First-principles data

the reaction of H3O⁺(aq) with the SiO2 model cluster SiF3-OSiH3 that hydrolyzes the Si–O bond (6 further explicit waters, etchant at 1 mol/L, associative path) was studied in ωB97M-V/SMD//B3LYP-D4 (remark: this method missed its lab check; probably too high, as the hydronium must stay beside the bond), where its electronic energy change on forming the reactant complex from the isolated reactants equals -29.2 kJ mol⁻¹, its electronic energy ΔE of the first TS (formation of the silicon-oxygen bond) with the isolated reactants as zero equals -26.6 kJ mol⁻¹, its electronic energy of INT1 (adduct) relative to the isolated reactants equals -45.1 kJ mol⁻¹, its electronic energy of TS2 (H transfer) relative to the separated reactants equals -40.0 kJ mol⁻¹, its relative electronic energy of the second intermediate (adduct, separated reactants set to zero) equals -46.5 kJ mol⁻¹ and its electronic energy of TS3 (H transfer) relative to the separated reactants equals -21.9 kJ mol⁻¹.